Simulation summary

Task: estimate the rev-vdW-DF2 result for W3S2Se2Te2 (P3m1) (-3% biaxial strain in the (0001) plane, other dimensions held).
Answer: energy relative to the unstrained cell 29.45 meV/atom and mean in-plane stress, positive in tension -7.599 GPa

Q: What does DFT-PBEsol give for Ca2GeS4 (P2_1/m) (ε_[001] = -2.4%, uniaxial)?
A: The volume is 21.9 Å³/atom.